Hf2Pt2AlSb (I-42d) was studied in GGA-PBEsol, where its formation energy from the elements equals -0.99 eV atom⁻¹.

Hf2Ta3Si4 (P21/c) was studied in HSE06 hybrid DFT, where its calculated bandgap energy equals 0.00 eV.

Pd₂CuIn (P4/mmm) was studied in mBEEF, where its average DOS within approximately ±0.4 eV of the Fermi level equals 0.241 states/eV per atom.

Within r2SCAN+D3(BJ), P substituting for S (site 1 of 6) in WVS3Se (P3m1) (1 in 18) is found to have an average DOS within approximately ±0.4 eV of the Fermi level of 0.245 states/eV per atom, a spin polarisation near the Fermi level of -30.87 %, a cell spin magnetic moment of 5.818 μB and a largest on-site spin moment of 0.980 μB.